DFT results

compound	symmetry	case	theory	remark	result
titanium tin oxide TiSnO$_{4}$	Pmn2$_{1}$	neutral vacancy on the O sublattice (V$_{\mathrm{O}}$) (next to 2 Sn and 1 Ti), 24 atoms/cell	HSEsol	-	computed widest gap near the Fermi level 2.025 eV; computed gap between filled and empty levels 2.025 eV
Pb4SSeTe2	Pmm2	-	HSE06@PBE	-	computed widest gap near the Fermi level 0.704 eV; computed gap between filled and empty levels 0.704 eV
C$_{2}$GeSi$_{2}$Sn	P3m1	Ga substituting for Ge (Ga$_{\mathrm{Ge}}$), substituted fraction x = 1/4	DFT-PBEsol	-	substitution energy -0.10 eV
SeSn$_{2}$Te	R$\bar{3}$m	(11$\bar{2}$0) surface, 8.8 Å thick layer	DFT-PBE	-	mean distance to the nearest neighbour 2.854 Å; distance between the film's outermost nuclei 6.856 Å; shortest distance between two atoms 2.800 Å
Ca$_{2}$O$_{6}$SSe	Pmn2$_{1}$	-	DFT-PBE	doubtful	mean electron effective mass 1.86 m_e
ScNbGa2	P4/mmm	(110) surface, 6.1 Å film	DFT-PBEsol	-	surface energy 1.43 J/m2
zirconium titanium silicide ZrTiSi$_{4}$	F222	Hf substituting for Zr (Hf$_{\mathrm{Zr}}$), substituted fraction x = 1/6	DFT-PBE	-	substitution energy 0.12 eV
magnesium zirconium oxide MgZr$_{2}$O$_{5}$	Cmcm	(001) surface, 15.6 Å thick layer	PW91	-	ionization energy 5.40 eV